Relaxed structures from a DFT study of Mo(C6H6)2 adsorbed on bare RuO2(110)

They can include metastable forms and reference structures, such as a clean host or a free molecule. Learned potentials proposed many of the starting structures, and made any amorphous part.

A slab (12 C, 12 H, 1 Mo, 72 O and 36 Ru atoms, net moment 7.3 μB), relaxed in r2SCAN+rVV10 with the first 36 atoms held:
133
Lattice="11.253 0 0 -4.1649 10.4539 0 0 0 30" pbc="T T F"
O 0 0 5
O 8.683 1.742 5
O 6.114 3.484 5
O 3.544 5.227 5
O 0.975 6.969 5
O -1.594 8.711 5
O 2.367 0.725 6.229
Ru 4.341 0.871 6.229
Ru 9.967 0.871 6.229
O 6.316 1.017 6.229
O -0.202 2.467 6.229
Ru 1.772 2.613 6.229
Ru 7.398 2.613 6.229
O 3.747 2.759 6.229
O 8.481 4.21 6.229
Ru -0.797 4.356 6.229
Ru 4.829 4.356 6.229
O 1.177 4.501 6.229
O 5.911 5.952 6.229
Ru 2.26 6.098 6.229
Ru 7.886 6.098 6.229
O -1.392 6.244 6.229
O 3.342 7.694 6.229
Ru -0.31 7.84 6.229
Ru 5.316 7.84 6.229
O 7.29 7.986 6.229
O 0.773 9.436 6.229
Ru -2.879 9.582 6.229
Ru 2.747 9.582 6.229
O 4.721 9.728 6.229
O 0 0 7.457
O 8.683 1.742 7.457
O 6.114 3.484 7.457
O 3.544 5.227 7.457
O 0.975 6.969 7.457
O -1.594 8.711 7.457
O 4.337 0.876 8.111
O 1.782 2.612 8.111
O -0.791 4.361 8.107
O 7.891 6.103 8.105
O 5.315 7.844 8.101
O 2.741 9.585 8.102
Ru 5.624 0.007 9.335
Ru 0.496 3.486 9.334
Ru -2.081 5.231 9.335
Ru 6.604 6.972 9.332
Ru 4.029 8.713 9.321
Ru 11.249 0.004 9.409
O 1.969 0.15 9.382
O 6.71 1.598 9.376
Ru 3.057 1.742 9.354
Ru 8.685 1.745 9.409
O -0.594 1.893 9.376
O 4.141 3.34 9.4
Ru 6.117 3.486 9.411
O 8.091 3.633 9.373
O 1.573 5.083 9.383
Ru 3.544 5.23 9.415
O 5.52 5.374 9.384
O -0.997 6.828 9.384
Ru 0.98 6.972 9.399
O 2.954 7.115 9.367
O 7.683 8.57 9.386
Ru -1.595 8.716 9.399
O 0.381 8.861 9.38
O 5.11 10.309 9.376
O 4.348 0.865 10.6
O 1.769 2.614 10.595
O -0.788 4.345 10.561
O 7.874 6.101 10.572
O 5.309 7.838 10.563
O 2.741 9.584 10.568
O 11.216 0.012 11.348
O 8.68 1.739 11.339
O 6.128 3.48 11.339
O 1.016 6.98 11.323
O -1.587 8.738 11.319
O 3.539 5.242 11.365
Ru -0.783 4.321 12.424
Ru 7.866 6.094 12.445
Ru 5.283 7.842 12.419
Ru 2.749 9.598 12.417
O 2.364 0.701 12.537
Ru 4.339 0.883 12.474
Ru 1.784 2.583 12.473
O -1.38 6.233 12.508
Ru -0.263 7.898 12.507
O 6.311 1.01 12.635
O -0.188 2.473 12.641
O 3.746 2.741 12.599
O 8.507 4.225 12.557
Ru 4.842 4.352 12.643
O 1.182 4.459 12.607
O 5.914 5.977 12.614
Ru 2.251 6.071 12.63
O 7.242 7.977 12.573
Ru -2.927 9.579 12.57
O 4.69 9.714 12.646
Ru 9.947 0.879 12.688
Ru 7.414 2.621 12.654
O 3.313 7.711 12.654
O 0.807 9.477 12.685
O 3.571 5.23 13.747
O 8.687 1.779 13.831
O 6.18 3.526 13.787
O -1.663 8.575 13.834
O 7.025 10.449 13.776
O 0.832 6.849 13.898
Mo -1.1 6.788 14.498
H 7.391 5.279 14.795
H 9.384 3.754 14.922
C 8.313 5.652 15.241
H 0.718 2.121 15.335
H -2.43 10.348 15.268
C 3.755 0.613 15.409
C 2.371 0.759 15.375
C 1.799 2.03 15.397
C -1.8 4.75 15.352
H 0.025 10.074 15.35
H 5.648 1.637 15.594
C 4.57 1.739 15.563
C 2.619 3.151 15.553
H 2.202 4.152 15.558
C 3.995 3 15.668
H 4.624 3.873 15.772
H 7.505 7.553 15.876
C 8.338 6.867 15.972
C -0.695 5.124 16.134
H 0.158 4.461 16.189
C -1.741 7.293 16.628
C -0.6 6.43 16.678
H -1.691 8.282 17.062
H 0.305 6.753 17.172

A slab (12 C, 12 H, 1 Mo, 72 O and 36 Ru atoms, net moment 7 μB), relaxed in r2SCAN+rVV10 with the first 36 atoms held:
133
Lattice="11.253 0 0 -4.1649 10.4539 0 0 0 30" pbc="T T F"
O 0 0 5
O 8.683 1.742 5
O 6.114 3.484 5
O 3.544 5.227 5
O 0.975 6.969 5
O -1.594 8.711 5
O 2.367 0.725 6.229
Ru 4.341 0.871 6.229
Ru 9.967 0.871 6.229
O 6.316 1.017 6.229
O -0.202 2.467 6.229
Ru 1.772 2.613 6.229
Ru 7.398 2.613 6.229
O 3.747 2.759 6.229
O 8.481 4.21 6.229
Ru -0.797 4.356 6.229
Ru 4.829 4.356 6.229
O 1.177 4.501 6.229
O 5.911 5.952 6.229
Ru 2.26 6.098 6.229
Ru 7.886 6.098 6.229
O -1.392 6.244 6.229
O 3.342 7.694 6.229
Ru -0.31 7.84 6.229
Ru 5.316 7.84 6.229
O 7.29 7.986 6.229
O 0.773 9.436 6.229
Ru -2.879 9.582 6.229
Ru 2.747 9.582 6.229
O 4.721 9.728 6.229
O 0 0 7.457
O 8.683 1.742 7.457
O 6.114 3.484 7.457
O 3.544 5.227 7.457
O 0.975 6.969 7.457
O -1.594 8.711 7.457
O 4.339 0.87 8.105
O 1.778 2.611 8.103
O -0.793 4.356 8.097
O 7.885 6.103 8.098
O 5.317 7.843 8.099
O 2.745 9.583 8.102
Ru 5.622 0.004 9.332
Ru 3.061 1.737 9.338
Ru 0.49 3.484 9.319
Ru -2.08 5.228 9.318
Ru 6.6 6.972 9.323
Ru 4.032 8.711 9.322
O 1.975 0.143 9.391
O 6.709 1.598 9.376
Ru 8.684 1.744 9.412
O -0.594 1.888 9.38
O 4.14 3.338 9.39
Ru 6.115 3.486 9.412
O 8.09 3.632 9.368
O 1.572 5.081 9.382
Ru 3.542 5.229 9.418
O 5.518 5.374 9.383
O -0.995 6.823 9.381
Ru 0.976 6.97 9.407
O 2.952 7.114 9.38
O 7.684 8.567 9.39
Ru -1.589 8.707 9.413
O 0.381 8.856 9.384
O 5.114 10.309 9.384
Ru -4.162 10.453 9.419
O -0.798 4.354 10.549
O 7.885 6.097 10.549
O 4.34 0.869 10.587
O 1.772 2.614 10.561
O 5.316 7.841 10.57
O 2.747 9.582 10.552
O 8.682 1.755 11.344
O 6.129 3.488 11.341
O 0.998 6.963 11.346
O 11.236 0.016 11.369
O 3.55 5.229 11.369
O -1.604 8.715 11.359
Ru 1.768 2.617 12.415
Ru -0.795 4.349 12.399
Ru 7.881 6.1 12.398
Ru 5.318 7.843 12.425
Ru 2.759 9.586 12.399
Ru 4.35 0.875 12.462
O -1.411 6.215 12.53
Ru -0.296 7.832 12.535
O 2.368 0.744 12.581
O 6.32 0.998 12.579
O -0.19 2.494 12.649
O 3.727 2.744 12.612
O 8.497 4.237 12.619
O 1.168 4.498 12.621
O 5.931 5.976 12.643
Ru 2.281 6.087 12.619
O 3.349 7.708 12.631
O 7.287 7.982 12.621
O 0.805 9.458 12.572
Ru -2.903 9.612 12.606
O 4.706 9.711 12.642
Ru 9.952 0.886 12.697
Ru 7.404 2.615 12.663
Ru 4.841 4.349 12.678
O 11.207 0.037 13.791
O 8.66 1.753 13.828
O 6.133 3.477 13.816
O 3.589 5.191 13.783
O -1.601 8.734 13.984
O 1.023 6.93 14.123
H 4.912 2.03 14.705
H -1.457 5.381 14.877
Mo -0.335 7.824 14.946
H 6.447 0.175 15.148
C 4.534 1.127 15.186
H 2.514 1.87 15.411
H 7.769 6.777 15.429
C 5.413 0.103 15.474
C 3.202 1.067 15.654
C -1.439 6.081 15.712
C 8.585 6.682 16.14
C 0.809 9.434 16.211
H 0.547 5.538 16.432
C 2.786 0.026 16.453
H 1.543 8.705 16.558
C -0.378 6.045 16.687
H 1.774 0.01 16.84
C -0.496 9.43 16.785
C 8.399 7.082 17.444
H -0.75 8.745 17.585
H 7.448 7.518 17.729
C -0.627 6.386 18.027
C -1.851 6.893 18.417
H 0.162 6.247 18.757
H -2.039 7.146 19.452

The free adsorbate (12 C, 12 H and 1 Mo atoms), relaxed in r2SCAN+rVV10:
25
pbc="F F F"
Mo 0.224 0.306 -0.829
C 0.304 -2.203 1.27
C 0.597 -2.041 -0.083
C -0.444 -1.655 -1.015
C -1.707 -1.255 -0.431
C -1.94 -1.429 0.93
C -0.956 -1.918 1.789
H 1.081 -2.579 1.927
H 1.543 -2.403 -0.468
H -0.374 -1.917 -2.077
H -2.534 -0.999 -1.082
H -2.923 -1.193 1.323
H -1.167 -2.071 2.839
C -0.611 2.047 0.172
C 0.367 1.427 1.009
C 1.687 1.21 0.505
C 2.022 1.597 -0.825
C 1.03 2.184 -1.663
C -0.277 2.441 -1.156
H -1.631 2.144 0.52
H 0.09 1.056 1.988
H 2.406 0.669 1.103
H 2.993 1.352 -1.233
H 1.258 2.401 -2.698
H -1.041 2.829 -1.815

A slab (12 C, 12 H, 1 Mo, 72 O and 36 Ru atoms, net moment 5.2 μB), relaxed in rev-vdW-DF2 with the first 36 atoms held:
133
Lattice="11.316 0 0 -4.1882 10.5124 0 0 0 30.168" pbc="T T F"
O 0 0 5.028
O 8.732 1.752 5.028
O 6.148 3.503 5.028
O 3.564 5.256 5.028
O 0.981 7.008 5.028
O -1.603 8.76 5.028
O 2.38 0.729 6.264
Ru 4.365 0.876 6.264
Ru 10.023 0.876 6.264
O 6.351 1.023 6.264
O -0.203 2.481 6.264
Ru 1.782 2.628 6.264
Ru 7.439 2.628 6.264
O 3.768 2.775 6.264
O 8.528 4.234 6.264
Ru -0.802 4.38 6.264
Ru 4.856 4.38 6.264
O 1.184 4.526 6.264
O 5.944 5.985 6.264
Ru 2.273 6.132 6.264
Ru 7.93 6.132 6.264
O -1.4 6.279 6.264
O 3.361 7.737 6.264
Ru -0.312 7.884 6.264
Ru 5.346 7.884 6.264
O 7.331 8.031 6.264
O 0.777 9.489 6.264
Ru -2.895 9.636 6.264
Ru 2.762 9.636 6.264
O 4.747 9.783 6.264
O 0 0 7.499
O 8.732 1.752 7.499
O 6.148 3.503 7.499
O 3.564 5.256 7.499
O 0.981 7.008 7.499
O -1.603 8.76 7.499
O 4.365 0.875 8.163
O 1.788 2.624 8.158
O -0.801 4.378 8.154
O 7.929 6.135 8.155
O 5.348 7.887 8.155
O 2.761 9.641 8.159
Ru 5.654 0.005 9.382
O 1.985 0.137 9.435
O 6.751 1.616 9.435
Ru 3.079 1.749 9.386
O -0.6 1.889 9.433
O 4.167 3.367 9.445
Ru 0.49 3.501 9.367
O 8.128 3.644 9.428
O 1.583 5.113 9.419
Ru -2.093 5.256 9.368
O 5.54 5.397 9.439
O -0.994 6.867 9.429
Ru 0.989 7.004 9.431
Ru 6.635 7.009 9.372
O 2.966 7.15 9.418
O 7.735 8.619 9.433
Ru -1.597 8.756 9.445
Ru 4.058 8.763 9.37
O 0.381 8.897 9.429
O 5.152 10.373 9.437
Ru 8.734 1.752 9.457
Ru 6.148 3.506 9.46
Ru 3.56 5.259 9.46
Ru -4.182 10.51 9.459
O 4.363 0.871 10.627
O 1.782 2.632 10.595
O -0.802 4.38 10.59
O 7.929 6.132 10.587
O 5.346 7.886 10.603
O 2.764 9.634 10.591
O -0.006 0.011 11.42
O 8.738 1.758 11.394
O 6.146 3.515 11.395
O 3.545 5.274 11.419
O 1.015 6.994 11.379
O -1.628 8.778 11.409
Ru 4.375 0.887 12.536
Ru 1.777 2.638 12.473
Ru -0.803 4.371 12.469
Ru 7.924 6.133 12.462
Ru -0.281 7.861 12.529
Ru 5.347 7.893 12.484
Ru 2.774 9.649 12.463
O 2.387 0.762 12.614
O 6.353 1.01 12.599
O 3.744 2.766 12.619
O 8.54 4.26 12.619
O 5.959 6.016 12.638
O -1.419 6.249 12.554
O 7.324 8.02 12.641
O 0.81 9.511 12.593
O 4.735 9.769 12.639
Ru 10.016 0.887 12.721
O -0.19 2.505 12.654
Ru 7.443 2.632 12.69
Ru 4.842 4.396 12.693
O 1.164 4.519 12.662
Ru 2.279 6.142 12.717
O 3.374 7.771 12.656
Ru -2.912 9.667 12.671
O 11.301 0.007 13.818
O 8.725 1.752 13.833
O 6.14 3.511 13.796
O 3.573 5.26 13.833
O -1.55 8.766 14.02
O 1.157 6.948 14.327
H 4.869 2.098 14.751
H -1.373 5.422 14.928
Mo -0.254 7.875 14.991
H 6.452 0.267 15.191
C 4.5 1.168 15.206
H 2.449 1.864 15.433
H 7.883 6.825 15.403
C 5.408 0.163 15.503
C 3.162 1.072 15.675
C -1.387 6.134 15.765
C -2.637 6.734 16.149
C 0.807 9.536 16.244
C 2.769 0.016 16.472
H 0.578 5.581 16.559
H 1.573 8.843 16.618
C -0.36 6.095 16.78
C -0.506 9.496 16.813
H -2.439 10.486 16.858
C 8.444 7.139 17.449
H -0.744 8.815 17.631
H 7.475 7.573 17.702
C -0.653 6.452 18.111
C -1.896 6.962 18.456
H 0.116 6.314 18.875
H -2.122 7.222 19.49

A slab (12 C, 12 H, 1 Mo, 72 O and 36 Ru atoms, net moment 6.4 μB), relaxed in vdW-DF2 with the first 36 atoms held:
133
Lattice="11.6063 0 0 -4.2956 10.7821 0 0 0 30.942" pbc="T T F"
O 0 0 5.157
O 8.956 1.797 5.157
O 6.306 3.593 5.157
O 3.655 5.391 5.157
O 1.006 7.188 5.157
O -1.644 8.985 5.157
O 2.441 0.748 6.425
Ru 4.477 0.898 6.425
Ru 10.28 0.898 6.425
O 6.514 1.049 6.425
O -0.208 2.545 6.425
Ru 1.828 2.695 6.425
Ru 7.63 2.695 6.425
O 3.865 2.846 6.425
O 8.747 4.342 6.425
Ru -0.822 4.493 6.425
Ru 4.981 4.493 6.425
O 1.214 4.642 6.425
O 6.097 6.139 6.425
Ru 2.331 6.29 6.425
Ru 8.134 6.29 6.425
O -1.436 6.44 6.425
O 3.447 7.936 6.425
Ru -0.32 8.086 6.425
Ru 5.483 8.086 6.425
O 7.519 8.237 6.425
O 0.797 9.732 6.425
Ru -2.969 9.883 6.425
Ru 2.833 9.883 6.425
O 4.869 10.034 6.425
O 0 0 7.691
O 8.956 1.797 7.691
O 6.306 3.593 7.691
O 3.655 5.391 7.691
O 1.006 7.188 7.691
O -1.644 8.985 7.691
O 4.481 0.899 8.37
O 1.833 2.695 8.365
O -0.822 4.494 8.365
O 8.131 6.293 8.369
O 5.482 8.089 8.37
O 2.834 9.885 8.371
Ru 5.808 0.003 9.626
Ru 3.155 1.799 9.622
Ru 0.508 3.591 9.611
Ru 9.453 5.395 9.618
Ru 6.808 7.189 9.624
Ru 4.157 8.987 9.625
Ru 0.005 -0.001 9.7
O 2.036 0.15 9.667
O 6.926 1.655 9.678
Ru 8.959 1.798 9.698
O -0.611 1.941 9.672
O 4.272 3.452 9.683
Ru 6.305 3.598 9.701
O 8.338 3.741 9.669
O 1.622 5.245 9.671
Ru 3.652 5.396 9.705
O 5.686 5.542 9.678
O -1.027 7.046 9.675
Ru 1.008 7.188 9.681
O 3.04 7.338 9.671
O 7.927 8.839 9.669
Ru -1.646 8.989 9.677
O 0.39 9.132 9.676
O 5.28 10.636 9.679
O 4.475 0.898 10.885
O 1.833 2.699 10.889
O -0.818 4.487 10.856
O 8.127 6.294 10.889
O 5.483 8.088 10.886
O 2.833 9.879 10.895
O 0.005 0.008 11.703
O 8.971 1.798 11.675
O 6.307 3.61 11.681
O 3.662 5.404 11.714
O 1.046 7.168 11.708
O -1.669 9.015 11.695
Ru 4.489 0.917 12.806
Ru 1.841 2.707 12.814
Ru -0.809 4.487 12.768
Ru 8.144 6.297 12.829
O -1.438 6.402 12.836
Ru -0.324 8.086 12.799
Ru 5.495 8.101 12.808
Ru 2.843 9.899 12.822
O 6.509 1.046 12.931
O 8.781 4.357 12.92
O 2.463 0.774 12.989
Ru 10.294 0.909 13.049
O -0.177 2.58 12.986
Ru 7.644 2.707 12.992
O 3.86 2.831 12.993
O 1.212 4.644 12.987
O 6.122 6.184 13.001
Ru 2.37 6.283 13.042
O 3.464 7.961 13.002
O 7.521 8.241 12.971
O 0.81 9.76 12.955
Ru -2.991 9.919 13.034
O 4.861 10.018 12.991
Ru 4.994 4.51 13.062
O 11.588 0.03 14.195
O 8.976 1.812 14.159
O 6.324 3.618 14.173
O 3.692 5.386 14.204
O 1.041 7.164 14.678
O -1.731 9.106 14.659
H 8.253 5.231 15.081
Mo -0.414 8.054 15.358
H 8.043 0.243 15.538
H 6.102 1.767 15.678
C 8.536 6.096 15.674
H -1.012 5.415 15.872
H 6.524 6.754 15.911
C 2.841 10.679 16.022
C 6.034 0.775 16.11
C -1.681 6.245 16.083
C 7.555 6.894 16.218
H 3.616 8.728 16.515
C 2.775 9.406 16.592
C 4.87 0.369 16.76
H 4.02 1.037 16.828
C -1.397 7.083 17.242
C 7.866 7.832 17.249
C 1.616 9.002 17.277
C 0.509 9.872 17.352
H 7.082 8.454 17.662
C -2.473 7.874 17.785
H 1.595 8.043 17.78
H -0.557 6.847 17.89
H -0.351 9.61 17.953
H -2.277 8.492 18.654

A slab (12 C, 12 H, 1 Mo, 72 O and 36 Ru atoms, net moment 4.3 μB), relaxed in rev-vdW-DF2 with the first 36 atoms held:
133
Lattice="11.316 0 0 -4.1882 10.5124 0 0 0 30.168" pbc="T T F"
O 0 0 5.028
O 8.732 1.752 5.028
O 6.148 3.503 5.028
O 3.564 5.256 5.028
O 0.981 7.008 5.028
O -1.603 8.76 5.028
O 2.38 0.729 6.264
Ru 4.365 0.876 6.264
Ru 10.023 0.876 6.264
O 6.351 1.023 6.264
O -0.203 2.481 6.264
Ru 1.782 2.628 6.264
Ru 7.439 2.628 6.264
O 3.768 2.775 6.264
O 8.528 4.234 6.264
Ru -0.802 4.38 6.264
Ru 4.856 4.38 6.264
O 1.184 4.526 6.264
O 5.944 5.985 6.264
Ru 2.273 6.132 6.264
Ru 7.93 6.132 6.264
O -1.4 6.279 6.264
O 3.361 7.737 6.264
Ru -0.312 7.884 6.264
Ru 5.346 7.884 6.264
O 7.331 8.031 6.264
O 0.777 9.489 6.264
Ru -2.895 9.636 6.264
Ru 2.762 9.636 6.264
O 4.747 9.783 6.264
O 0 0 7.499
O 8.732 1.752 7.499
O 6.148 3.503 7.499
O 3.564 5.256 7.499
O 0.981 7.008 7.499
O -1.603 8.76 7.499
O 4.364 0.889 8.171
O 1.793 2.629 8.17
O -0.789 4.39 8.166
O 7.942 6.143 8.162
O 5.348 7.892 8.158
O 2.764 9.648 8.162
Ru 5.655 0.008 9.391
O 1.98 0.15 9.415
O 6.754 1.617 9.436
Ru 3.077 1.757 9.407
O -0.599 1.899 9.425
Ru 0.497 3.506 9.391
Ru 6.155 3.509 9.45
O 8.136 3.65 9.425
O 1.587 5.119 9.434
Ru -2.084 5.266 9.388
O 5.551 5.401 9.427
O -0.992 6.878 9.428
Ru 0.992 7.012 9.431
Ru 6.644 7.013 9.379
O 2.971 7.153 9.402
O 7.735 8.627 9.434
Ru -1.602 8.77 9.429
Ru 4.056 8.766 9.375
O 0.382 8.907 9.417
O 5.152 10.377 9.436
Ru 0.003 0.008 9.454
Ru 8.737 1.757 9.452
O 4.171 3.372 9.451
Ru 3.568 5.264 9.455
O 4.365 0.861 10.645
O 1.77 2.62 10.643
O -0.803 4.37 10.611
O 7.924 6.126 10.606
O 5.342 7.877 10.605
O 2.752 9.633 10.611
O 0 0.025 11.401
O 8.749 1.749 11.385
O 6.157 3.517 11.378
O 3.566 5.291 11.403
O 1.05 7.021 11.357
O -1.606 8.824 11.35
O -1.377 6.297 12.366
Ru -0.805 4.355 12.542
Ru 7.919 6.113 12.534
Ru 5.321 7.883 12.488
Ru -0.246 7.969 12.526
Ru 2.777 9.646 12.491
Ru 4.362 0.904 12.557
O 6.345 1.01 12.626
Ru 1.798 2.603 12.554
O 3.767 2.774 12.556
O 8.541 4.238 12.575
O 1.169 4.475 12.646
O 7.288 7.994 12.608
Ru -2.931 9.61 12.644
O 4.727 9.765 12.63
O 2.389 0.711 12.657
Ru 10.008 0.885 12.704
O -0.192 2.503 12.725
Ru 7.446 2.626 12.668
Ru 4.866 4.38 12.657
O 5.964 6.011 12.675
Ru 2.252 6.096 12.682
O 3.34 7.754 12.699
O 0.818 9.546 12.691
O 8.727 1.76 13.84
O 6.177 3.531 13.799
O 3.557 5.237 13.776
O -1.661 8.525 13.822
O 7.075 10.442 13.77
O 0.776 6.874 13.87
Mo -1.253 6.542 14.374
H 7.371 4.987 14.917
H 9.422 3.532 15.013
H 4.505 3.505 15.343
C 8.305 5.398 15.319
H 5.489 1.233 15.363
C 4.402 1.353 15.382
C 3.852 2.638 15.391
C 2.464 2.81 15.4
H 2.068 3.827 15.361
C 9.471 4.56 15.387
C 3.556 0.237 15.521
C 1.623 1.694 15.535
H -0.211 9.743 15.535
C 2.178 0.415 15.636
H 0.538 1.811 15.571
H 7.525 7.387 15.746
H -2.671 10.067 15.731
C 8.37 6.711 15.881
H 0.243 4.471 15.991
C -0.666 5.069 16.01
C -0.643 6.356 16.633
C -1.781 7.171 16.574
H -1.754 8.183 16.976
H 0.28 6.727 17.077

A slab (12 C, 12 H, 1 Mo, 72 O and 36 Ru atoms, net moment 6.3 μB), relaxed in vdW-DF2 with the first 36 atoms held:
133
Lattice="11.6063 0 0 -4.2956 10.7821 0 0 0 30.942" pbc="T T F"
O 0 0 5.157
O 8.956 1.797 5.157
O 6.306 3.593 5.157
O 3.655 5.391 5.157
O 1.006 7.188 5.157
O -1.644 8.985 5.157
O 2.441 0.748 6.425
Ru 4.477 0.898 6.425
Ru 10.28 0.898 6.425
O 6.514 1.049 6.425
O -0.208 2.545 6.425
Ru 1.828 2.695 6.425
Ru 7.63 2.695 6.425
O 3.865 2.846 6.425
O 8.747 4.342 6.425
Ru -0.822 4.493 6.425
Ru 4.981 4.493 6.425
O 1.214 4.642 6.425
O 6.097 6.139 6.425
Ru 2.331 6.29 6.425
Ru 8.134 6.29 6.425
O -1.436 6.44 6.425
O 3.447 7.936 6.425
Ru -0.32 8.086 6.425
Ru 5.483 8.086 6.425
O 7.519 8.237 6.425
O 0.797 9.732 6.425
Ru -2.969 9.883 6.425
Ru 2.833 9.883 6.425
O 4.869 10.034 6.425
O 0 0 7.691
O 8.956 1.797 7.691
O 6.306 3.593 7.691
O 3.655 5.391 7.691
O 1.006 7.188 7.691
O -1.644 8.985 7.691
O 4.477 0.902 8.375
O 1.835 2.695 8.374
O -0.817 4.497 8.371
O 8.138 6.294 8.369
O 5.482 8.091 8.367
O 2.832 9.888 8.37
Ru 5.803 0.005 9.63
Ru 3.154 1.797 9.636
Ru 0.506 3.595 9.626
Ru -2.146 5.393 9.626
Ru 6.81 7.189 9.62
Ru 4.157 8.987 9.618
Ru -0.001 0.001 9.695
O 2.032 0.149 9.667
O 6.924 1.653 9.676
Ru 8.957 1.798 9.701
O -0.617 1.945 9.674
O 4.273 3.449 9.686
Ru 6.308 3.594 9.701
O 8.341 3.742 9.673
O 1.622 5.246 9.674
Ru 3.654 5.392 9.697
O 5.689 5.537 9.676
O -1.025 7.045 9.675
Ru 1.011 7.189 9.683
O 3.042 7.335 9.661
O 7.929 8.84 9.673
Ru -1.644 8.989 9.681
O 0.391 9.134 9.67
O 5.276 10.636 9.676
O 4.482 0.893 10.91
O 1.827 2.693 10.9
O -0.815 4.488 10.887
O 8.128 6.294 10.882
O 5.477 8.085 10.882
O 2.827 9.884 10.893
O 11.592 0.004 11.691
O 8.956 1.797 11.686
O 6.313 3.593 11.682
O 3.651 5.396 11.698
O 1.037 7.19 11.67
O -1.647 9.01 11.663
Ru 4.476 0.911 12.848
Ru 1.838 2.663 12.834
Ru -0.811 4.455 12.82
Ru 8.099 6.283 12.815
Ru 5.451 8.084 12.804
Ru 2.838 9.894 12.815
Ru -0.27 8.155 12.869
O 7.474 8.213 12.948
O 2.447 0.727 12.957
O 6.506 1.034 12.994
O -0.188 2.547 12.991
Ru 7.64 2.701 13.037
O 3.855 2.822 12.968
O 8.772 4.369 12.964
Ru 4.986 4.488 13.021
O 1.208 4.593 12.973
Ru 2.336 6.245 13.015
O 6.091 6.163 12.967
O -1.435 6.434 12.988
O 3.424 7.95 13.007
O 0.83 9.778 12.994
Ru -3.02 9.873 12.981
O 4.84 10.01 12.992
Ru 10.268 0.9 13.05
O 8.967 1.823 14.204
O 6.348 3.633 14.175
O 3.667 5.383 14.157
O 7.271 10.758 14.16
O 0.868 7.065 14.336
O -1.706 8.823 14.286
Mo -1.039 7.047 14.983
H 7.846 5.361 15.534
H 9.933 3.963 15.637
C -1.657 4.968 16.04
C 8.741 5.778 15.982
H -0.079 10.357 16.015
H -2.541 10.703 15.982
C 3.81 0.577 16.076
C 2.421 0.767 16.071
C 1.892 2.064 16.104
H 0.816 2.199 16.07
H 5.746 1.546 16.16
C 4.671 1.686 16.163
C 4.14 2.978 16.241
C 2.756 3.169 16.192
H 2.366 4.18 16.194
H 4.801 3.832 16.282
H 7.841 7.662 16.532
C 8.724 7.04 16.613
H 0.36 4.848 16.813
C -0.538 5.449 16.766
C -1.698 7.581 17.196
C -0.522 6.768 17.295
H -1.7 8.585 17.595
H 0.368 7.153 17.771
